ZrHBr3(ads) → ZrBr3(ads) + H(ads) on Al-terminated D023-ZrAl3(110) by harmonic transition-state theory on r2SCAN+rVV10//rev-vdW-DF2 (remark: the same calculation in rev-vdW-DF2 missed its lab check on barriers) → log10 of the rate constant of the forward reaction in s⁻¹ at 200 °C 6.0, log10 of the rate constant of the forward reaction in s⁻¹ at 300 °C 7.3, log10 of the rate constant of the forward reaction in s⁻¹ at 400 °C 8.3, log10 kb (s⁻¹ per site, unit coverages) at 300 °C 12.0
Al(CH3)I* → Al(CH3)* + I* step on the (101) face of Al/Cu-terminated θ-CuAl2 by harmonic transition-state theory on optB88-vdW//rev-vdW-DF2 (remark: the same calculation in rev-vdW-DF2 missed its lab check on barriers) → log10 of the rate constant of the forward reaction in s⁻¹ at 200 °C 10.2, log10 of the rate constant of the forward reaction in s⁻¹ at 300 °C 10.6, log10 of the rate constant of the forward reaction in s⁻¹ at 400 °C 10.9, log10 kb (s⁻¹ per site, unit coverages) at 300 °C 10.0
the reaction Ru(C6H6)(chd)* → Ru(cyclo[CH2CHCHCHCHCH])(C6H6)* + H* on Al-terminated RuAl(100) precovered with 1.9 CH3CH(CH2)CH3 per nm², 1.61 nm² cell, chd: 1,3-cyclohexadiene by harmonic transition-state theory on optB88-vdW//rev-vdW-DF2 (remark: the same calculation in rev-vdW-DF2 missed its lab check on clean surfaces' barriers; may be too fast, as any rise to the separated fragments isn't counted) → log10 of the rate constant of the forward reaction in s⁻¹ at 200 °C 2.0, log10 of the rate constant of the forward reaction in s⁻¹ at 300 °C 3.9, log10 of the rate constant of the forward reaction in s⁻¹ at 400 °C 5.3, log₁₀ of the reaction probability per gas-surface collision at 300 °C, without blocking by the layer -5.7
surface reaction AlI3(ads) → AlI2(ads) + I(ads) on Al/Co-terminated CoAl(110) initially covered with 6.6 Cl adatoms per nm², surface cell area 0.91 nm² by harmonic transition-state theory on RPBE//rev-vdW-DF2 (remark: the layer rearranges into a higher form than its reference, and a lower one may exist; the saddle has no imaginary mode on a rigid slab; may be too fast, as any rise to the separated fragments isn't counted; the reactant is unbound in this method, so this means little) → log10 of the rate constant of the forward reaction in s⁻¹ at 200 °C 4.1, log10 of the rate constant of the forward reaction in s⁻¹ at 300 °C 5.6, log10 of the rate constant of the forward reaction in s⁻¹ at 400 °C 6.6
reaction Mo(CH2CHCH2)Cp(CO)2* + O* → Mo(CH2CHCH2)(CO)2* + cyclo[CH(O)CHCHCHCH]* on Mo(111) by harmonic transition-state theory on optB88-vdW//rev-vdW-DF2 (remark: the same calculation in rev-vdW-DF2 missed its lab check on barriers; the barrier may be far too high, as the path may not begin at the reactant's lowest pose; only an estimate, as no saddle converged) → log10 of the site-normalized forward rate constant in s⁻¹ at unit coverages, 200 °C -6.0, log10 of the site-normalized forward rate constant in s⁻¹ at unit coverages, 300 °C -2.5, log10 of the site-normalized forward rate constant in s⁻¹ at unit coverages, 400 °C 0.0, log10 kb (s⁻¹ per site, unit coverages) at 300 °C 1.7
loss of one H atom from adsorbed CH3C(O)CHC(CH2)O to the Rh(100) surface, leaving CH2C(O)CHC(CH2)O* and H* by harmonic transition-state theory on RPBE//rev-vdW-DF2 → log10 of the rate constant of the forward reaction in s⁻¹ at 200 °C 10.1, log10 of the rate constant of the forward reaction in s⁻¹ at 300 °C 10.6, log10 of the rate constant of the forward reaction in s⁻¹ at 400 °C 10.9, log10 kb (s⁻¹ per site, unit coverages) at 300 °C 7.1
the reaction SiClF3* → SiClF2* + F* on Si-terminated ZrSi2(021) (axes c < a < b) by harmonic transition-state theory on RPBE//rev-vdW-DF2 (remark: the saddle is mainly another motion than the bond's breaking; the reactant is unbound in this method, so this means little) → log10 of the rate constant of the forward reaction in s⁻¹ at 200 °C 5.2, log10 of the rate constant of the forward reaction in s⁻¹ at 300 °C 6.3, log10 of the rate constant of the forward reaction in s⁻¹ at 400 °C 7.1
reaction Ta(NH3)Cp(CO)3* → TaCp(CO)3* + NH3* on N-terminated ε-TaN(10-11) by harmonic transition-state theory on RPBE//rev-vdW-DF2 → log10 of the rate constant of the forward reaction in s⁻¹ at 200 °C 13.0, log10 of the rate constant of the forward reaction in s⁻¹ at 300 °C 13.1, log10 of the rate constant of the forward reaction in s⁻¹ at 400 °C 13.1, log10 kb (s⁻¹ per site, unit coverages) at 300 °C -6.7
*SiCl2I → *SiClI + *Cl on the Co/Si-terminated CoSi2(110) facet by harmonic transition-state theory on RPBE//rev-vdW-DF2 → log10 of the rate constant of the forward reaction in s⁻¹ at 200 °C 7.5, log10 of the rate constant of the forward reaction in s⁻¹ at 300 °C 8.5, log10 of the rate constant of the forward reaction in s⁻¹ at 400 °C 9.1, log10 kb (s⁻¹ per site, unit coverages) at 300 °C 10.2
elementary step cyclo[CCCHCH(O)CHCH]* → cyclo[CCCHCCH(O)CH]* + H* on the Ir(100) surface by harmonic transition-state theory on rev-vdW-DF2 (remark: this method missed its lab check on barriers) → log10 of the rate constant of the forward reaction in s⁻¹ at 200 °C 0.1, log10 of the rate constant of the forward reaction in s⁻¹ at 300 °C 2.4, log10 of the rate constant of the forward reaction in s⁻¹ at 400 °C 4.1, log10 kb (s⁻¹ per site, unit coverages) at 300 °C 9.0
reaction Pt(CH3)3(Cp)* → Pt(CH3)3* + (Cp)* on Si-terminated PtSi(011) (axes b < a < c) precovered with 17.7 Pt per nm², surface cell area 1.58 nm² by harmonic transition-state theory on r2SCAN+rVV10//rev-vdW-DF2 (remark: the same calculation in rev-vdW-DF2 missed its lab check on clean surfaces' barriers; an adsorbed state may be short-lived; the barrier may be far too high, as the path may not begin at the reactant's lowest pose; the surface itself rearranges; may be too fast, as any rise to the separated fragments isn't counted) → log10 of the rate constant of the forward reaction in s⁻¹ at 200 °C 7.5, log10 of the rate constant of the forward reaction in s⁻¹ at 300 °C 8.3, log10 of the rate constant of the forward reaction in s⁻¹ at 400 °C 8.8
dissociation step *HfH(NH2)Cl2 → *HfHCl2 + *NH2 on the (100) facet of HfN terminated by both Hf and N by harmonic transition-state theory on RPBE//rev-vdW-DF2 → log10 of the rate constant of the forward reaction in s⁻¹ at 200 °C -3.9, log10 of the rate constant of the forward reaction in s⁻¹ at 300 °C -1.0, log10 of the rate constant of the forward reaction in s⁻¹ at 400 °C 1.1, log10 kb (s⁻¹ per site, unit coverages) at 300 °C 9.3
reaction Si2H6* → 2 SiH3* on Co/Si-terminated CoSi(100) precovered with 0.6 iPr-dad per nm², 1.56 nm² cell, iPr-dad: 1,4-diisopropyl-1,4-diazabutadiene by harmonic transition-state theory on RPBE//rev-vdW-DF2 (remark: it may split as it lands) → log10 of the rate constant of the forward reaction in s⁻¹ at 200 °C 5.8, log10 of the rate constant of the forward reaction in s⁻¹ at 300 °C 6.9, log10 of the rate constant of the forward reaction in s⁻¹ at 400 °C 7.7
the reaction CoH* + H* → Co* + H2* on Co(0001) by harmonic transition-state theory on optB88-vdW//rev-vdW-DF2 (remark: the same calculation in rev-vdW-DF2 missed its lab check on barriers; the saddle is only one stage's, and another may be higher; DFT didn't follow the whole path) → log10 of the site-normalized forward rate constant in s⁻¹ at unit coverages, 200 °C 4.3, log10 of the site-normalized forward rate constant in s⁻¹ at unit coverages, 300 °C 6.0, log10 of the site-normalized forward rate constant in s⁻¹ at unit coverages, 400 °C 7.2, log10 kb (s⁻¹ per site, unit coverages) at 300 °C 9.7
the reaction acac* + HCOOH* → Hacac* + HCOO* on Pt(111), Hacac: acetylacetone (enol), acac: acetylacetonate by harmonic transition-state theory on rev-vdW-DF2 (remark: this method missed its lab check on barriers) → log10 of the site-normalized forward rate constant in s⁻¹ at unit coverages, 200 °C 12.5, log10 of the site-normalized forward rate constant in s⁻¹ at unit coverages, 300 °C 12.5, log10 of the site-normalized forward rate constant in s⁻¹ at unit coverages, 400 °C 12.4, log10 kb (s⁻¹ per site, unit coverages) at 300 °C 10.3
cleavage of SiH2I2* into SiHI2* + H* on a Mo3Si(110) slab terminated by Si and pre-covered by 3.7 N(CH3)2 per nm², surface cell area 1.35 nm² by harmonic transition-state theory on rev-vdW-DF2 (remark: this method missed its lab check on clean surfaces' barriers; the layer rearranges into a higher form than its reference, and a lower one may exist; the search may have missed a lower arrangement of the layer) → log10 of the rate constant of the forward reaction in s⁻¹ at 200 °C 10.3, log10 of the rate constant of the forward reaction in s⁻¹ at 300 °C 10.8, log10 of the rate constant of the forward reaction in s⁻¹ at 400 °C 11.2, log10 kb (s⁻¹ per site, unit coverages) at 300 °C 10.3